Simulation summary

ordered Sn₀.₁₂₅Si₀.₈₇₅ (P3m1, no. 156), -2.4% strain along [11̄00], no Poisson relaxation by HSE → computed band gap 0.00 eV
ZrSi2 (Cmcm), -3% uniaxial strain along [100] by MS-B86bl → mean density of states in a window of roughly ±0.2 eV centred on EF 0.214 states/eV per atom, energy relative to the unstrained structure 9.752 meV per atom, axial stress under uniaxial loading (tensile positive) -6.163 GPa
MgRh₂In (Fm3̄m, no. 225) by GGA-PBEsol → mean atomic volume 15.4 Å³ per atom
Sc₂S₂Te (Immm, no. 71), (100) biaxial strain, ε = +4.5% by GGA-PBEsol → mean atomic volume 25.8 Å³ per atom
wolframite-type scandium tantalate by HSE → mean atomic volume 11.6 Å³ per atom
Cd₂ScIn₃O₈ (R3̄m, no. 166) by MACE-MPA-0+D3(BJ) (machine-learned potential) → mean atomic volume 13.9 Å³ per atom
Cs₂LiAg₃F₆ (C2, no. 5), in the unit cell of Cs₂Na₃LiF₆ by r²SCAN → frequency of the lowest Γ-point optical mode (negative values denote imaginary frequencies) -43.78 cm^-1, average high-frequency dielectric constant 2.929, mean long-wavelength refractive index 1.711
NbNi2Cu (P4/mmm) by HISS → stiffness matrix element C13 172.1 GPa, stiffness matrix element C33 248.3 GPa, stiffness matrix element C44 92.35 GPa, isotropic Poisson ratio (VRH) 0.375, polycrystalline longitudinal sound velocity 5.396 km/s, transverse wave speed cT in a polycrystalline solid 2.412 km/s